{"compound": "VCoSb", "space_group": "F-43m", "system": "spins parallel", "method": "HSE06 hybrid DFT", "calculated band gap [eV]": 0.0}
{"compound": "orthorhombic intermetallic Cu₃In", "space_group": "Pmmn", "method": "r2SCAN+SOC", "calculated band gap [eV]": 0.0}
{"compound": "tetragonal strontium rhodium phosphide (SrRh₄P₃)", "space_group": "P4/mmm", "system": "+3.6% [110]/[001] shear strain", "method": "HSE06 hybrid DFT", "calculated band gap [eV]": 0.0}
{"compound": "Cd5BeS3Te3", "space_group": "Cm", "system": "-1.2% biaxial strain in the (001) plane", "method": "HSE06 hybrid DFT", "calculated band gap [eV]": 1.6}
{"compound": "monoclinic C₅FeO₅", "space_group": "C2/c", "system": "at p = 1.5 GPa", "method": "HSE06+D3", "calculated band gap [eV]": 4.8}
{"compound": "rhombohedral cadmium mercury magnesium sulfide (CdHg₃MgS₅)", "space_group": "R3m", "system": "at p = 1.5 GPa", "method": "HSE06 hybrid DFT", "calculated band gap [eV]": 1.1}
{"compound": "La2ZnPtO6", "space_group": "C2/m", "method": "DFT (PBEsol)", "calculated band gap [eV]": 1.7}
{"compound": "monoclinic Sb₂PTe₃", "space_group": "Cm", "method": "r2SCAN+D3(BJ)", "calculated band gap [eV]": 0.0}
{"compound": "rhombohedral Cu₃TeO₃F₃", "space_group": "R3", "method": "r2SCAN meta-GGA", "remark": "doubtful", "calculated band gap [eV]": 0.0}
{"compound": "MgCu2SiS2Se2", "space_group": "C2", "method": "LDA+SOC", "calculated band gap [eV]": 1.1}
{"compound": "orthorhombic lead vanadium sulfide (PbVS₃)", "space_group": "Cmc2₁", "system": "spin-restricted", "method": "DFT-LDA", "calculated band gap [eV]": 0.0}
{"compound": "tetragonal intermetallic Co₄Al₃Ga", "space_group": "P4/mmm", "system": "at p = 10 GPa", "method": "PBEsol+DMFT", "calculated band gap [eV]": 0.0}
{"compound": "TiMo3S2Te6", "space_group": "P3m1", "system": "at 1.5 GPa", "method": "M06-SX", "calculated band gap [eV]": 0.0}
{"compound": "monoclinic potassium iridium sulfide (K₄IrS₄)", "space_group": "C2/m", "method": "PBEsol+SOC", "remark": "not the ground state", "calculated band gap [eV]": 0.0}
{"compound": "triclinic osmium oxide (Os₉O₁₀)", "space_group": "P-1", "system": "constrained to the Fe₉O₁₀ lattice", "method": "HSE06 hybrid DFT", "calculated band gap [eV]": 0.0}
{"compound": "Hf6P2As", "space_group": "P-62m", "method": "HSE06 hybrid DFT", "calculated band gap [eV]": 0.0}